crystal & symmetry & functional & speed of sound (shear waves, polycrystal) [km/s] & Debye temperature (elastic) [K] \\
\hline
TaTiAl$_{6}$ & Cmmm, orthorhombic & DFT-LDA & 4.475 & 592.4 \\
MgSe & Cmc21 & DFT (PBEsol) & 2.104 & 237.7 \\
HfTi$_{2}$B$_{6}$ & R-3m, rhombohedral & PET-OMAD-S (machine-learned potential) & 5.686 & 894.8 \\
GaBP$_{2}$ & R3m, rhombohedral & DFT (PBEsol) & 4.612 & 607.1 \\